Simulation summary

According to rev-vdW-DF2, atomic N adsorbed on Co(0001) (remark: this method missed its lab check) has a formation energy referenced to gas-phase NH₃ and H₂ of 0.26 eV. According to LAK on r²SCAN geometries, an O atom (bonded to 2 In, 1 Ga and 1 Zn; 3.19 Å from the defect) at an O vacancy (charge +2; the missing O was bonded to 2 In and 2 Zn; nearest metals Zn at 2.2 Å, Zn at 2.4 Å, In at 2.5 Å, In at 2.7 Å and Ga at 2.9 Å) in amorphous InGaZnO_x (In/Ga/Zn molar ratio 2/1/1) (remark: such values missed their lab check; a learned potential made the glass; includes a lasting rearrangement of the glass) has a ¹⁷O quadrupolar coupling constant C_Q of 3.68 MHz. According to CCSD(T)//PBE0-D3(BJ), the gas-phase reaction TeH(OtBu) → Te + tBuOH (remark: not checked against measurements; the products need a change of spin) has a one-step activation enthalpy at 298 K of 153.6 kJ mol⁻¹. According to LC-ωPBE-D3(BJ)/SMD//B3LYP-D4, H₃PO₄-induced splitting of Y(OH)₂(H₂O)-OY(OH)₂(H₂O) (Y₂O₃ model cluster) at its Y–O bond under aqueous conditions (plus 3 explicit H2O, etchant conc. 1 M, route beginning with attachment of the incoming group to the metal) (remark: this method missed its lab check; in ωB97M-V/SMD it lies below a neighboring minimum, so is no barrier from that side; includes the metal's uptake of water; the metal may hold too few waters; forms with a further bridge, which can be much lower, were left out) has a ΔG(separated reactants → TS2) at 25 °C (H transfer) of -144.9 kJ mol⁻¹. At the scalar-relativistic r²SCAN level, an isolated neutral Cl–Sc atom pair (lowest state identified, spin-unrestricted SCF) shows a net number of unpaired spins at a separation of 0.6 Å of 4, a net number of unpaired spins at a separation of 0.8 Å of 4, a net number of unpaired spins at a separation of 0.9 Å of 4, a net number of unpaired spins at a separation of 1 Å of 4, a net number of unpaired spins at a separation of 1.2 Å of 2 and a net number of unpaired spins at a separation of 1.3 Å of 0.00. According to r²SCAN-D4/SMD//B3LYP-D4, Si–N bond cleavage by F⁻ in the silicon nitride cluster model Si(NH₂)₃-NHSi(OH)₃ in aqueous solution (microsolvated by 3 extra waters, 1 mol/L etchant, associative route) (remark: this method missed its lab check) has a ΔG of the reactant complex vs. separated reactants (25 °C) of 11.8 kJ mol⁻¹, a G(TS1) − G(separated reactants) for Si–F formation at 25 °C of 42.8 kJ mol⁻¹, a G(first intermediate, adduct) − G(separated reactants) at 25 °C of 29.4 kJ mol⁻¹, a Gibbs energy ΔG of the 2nd intermediate (addition complex) relative to the infinitely separated reactants at 25 °C of -3.5 kJ mol⁻¹, a Gibbs free energy of TS3 (H transfer) relative to the separated reactants at 25 °C of 27.2 kJ mol⁻¹ and a relative Gibbs energy of intermediate 3 (adduct, 25 °C, separated reactants = 0) of 19.6 kJ mol⁻¹. According to ωB97M-V//ωB97X-D3(BJ), gaseous GeH(SiH3) (name: hydrido(silyl)germanium) has a vertical IE of 8.74 eV. According to optB88-vdW//rev-vdW-DF2, the reaction NH* + O* → OH* + N* on Al-terminated RuAl(100) (remark: not checked against measurements) has a reaction energy relative to isolated adsorbed species, without coadsorbate interactions of 0.29 eV. According to r²SCAN+rVV10, AlEt3 adsorbed on β-Si3N4(0001) with 6.0 OH and 6.0 NH per nm² (molecularly adsorbed at 0.67 per nm²) (remark: not checked against measurements; counts from the monomer, though the vapour can be largely dimers; the surface is metastable, as it has a lower form) has an E_ads (negative for stable adsorption) of -1.28 eV. According to DFT (r2SCAN), an O atom (bonded to 2 In, 1 Ga and 1 Zn; 3.60 Å from the defect) at interstitial H (charge -1; as a hydroxyl; nearest metals Zn at 2.4 Å, Zn at 2.4 Å, In at 2.5 Å, Ga at 2.6 Å and In at 2.6 Å) in melt-quenched amorphous InGaZnO₄ (quench rate 270 K/ps) (remark: such values missed their lab check; a learned potential made the glass; metals trap two of the electrons, and in HSE06 such forms are almost never as stable as charge +1) has a ¹⁷O quadrupolar coupling constant C_Q of -3.42 MHz and an asymmetry ηQ of the quadrupole coupling tensor of 0.75. According to DFT (r2SCAN), a Zn atom (bonded to 4 O; 2.58 Å from the defect) at interstitial H (charge -1; as H on metal; nearest metals Zn at 1.7 Å, Zn at 1.8 Å, Zn at 2.6 Å, Zn at 3.3 Å and Zn at 3.3 Å) in amorphous Ga-Zn oxide (Ga:Zn = 1:5) (remark: not checked against measurements; a learned potential made the glass; usually not the lowest form at this charge; without the cell's charged background, about 0.2 eV higher per unit of positive charge; with the core hole its sign may differ) has an initial-state chemical shift of the Zn 1s binding energy from its mean in the defect-free film of 0.30 eV and an initial-state Zn 1s core-level shift (CLS) from the same atom's binding energy in the pristine structure of 0.01 eV. At the HSE06-D3(BJ)//r²SCAN+rVV10 level, the reaction Hf(Me2amd)* + 3 F* → Hf vacancy + HfF3(Me2amd)(g) (Me2amd = N,N'-dimethylacetamidinate) at a top Hf atom (originally bonded to 6 F) on amorphous-phase HfF₄ (simulation cell with a 1.39 nm² cross-section parallel to the surface) (remark: not checked against measurements; one site of one small amorphous model) shows an energy cost of releasing the etch product from the surface into the gas phase of 3.47 eV. At the ωB97M-V/SMD//B3LYP-D4 with no outer waters level, the aqueous conversion of [Ce(C2H4NO2)2(H2O)5]⁺ (tricapped trigonal prismatic, doublet, ligand bound by 2 amine N and 2 carboxyl O) to [Ce(C2H4NO2)2(H2O)4]⁺ (square antiprismatic, doublet, ligand bound by 2 amine N and 2 carboxyl O) (balanced by liquid water; ligand, in any protonation state: glycinate) (remark: not checked against measurements) shows a standard Gibbs energy change at 25 °C of -6.8 kJ mol⁻¹. At the r²SCAN+rVV10//rev-vdW-DF2 level, Al/Sc-terminated Al₃Sc(111) with adsorbed AlBr₂Cl (remark: the same calculation in rev-vdW-DF2 missed its lab check on binding energies) shows a harmonic Gibbs free energy of adsorption at 10 Pa and 200 °C of -0.77 eV, a harmonic Gibbs free energy of adsorption at 10 Pa and 300 °C of -0.52 eV and a harmonic Gibbs free energy of adsorption at 10 Pa and 400 °C of -0.27 eV. According to optB86b-vdW, a 5-layer stack of WS2 in AbA BcB CaC AbA CaC stacking (sites labeled bottom to top, uppercase for anions and lowercase for cations) (remark: not checked against measurements) has a V_2 − V_1 (mean electrostatic potential at each layer's atoms, layers numbered from the bottom) of -49.6 mV, a V_3 − V_2 (mean electrostatic potential at each layer's atoms, layers numbered from the bottom) of -57.6 mV, a V_4 − V_3 (mean electrostatic potential at each layer's atoms, layers numbered from the bottom) of -56.9 mV and a V_5 − V_4 (mean electrostatic potential at each layer's atoms, layers numbered from the bottom) of 48.8 mV. According to DFT (r2SCAN), a Si dangling bond (backed by three O) with added OH near the interface of SiO2 on Si(110) (d_int = 4.3 Å (in a-SiO₂, from interface #2)) (remark: one site in one model; shallow levels aren't counted; a lower structure may be missing) has a charge state stable for all Fermi levels in the Si band gap of 0.00 e.